Computed values

lone Ti ad-atom on Cu(110); r2SCAN+rVV10 (remark: the adatom is metastable, as it's lower once it enters or rearranges the surface); shortest distance to an Cu atom at the most stable adsorption site: 2.49 Å; Δz from the clean surface's topmost atom, at the most stable binding site: 1.28 Å; Bader charge at the preferred adsorption site: 1.06 e; absolute Hirshfeld spin moment of the adatom at its most stable site: 1.65 μ_B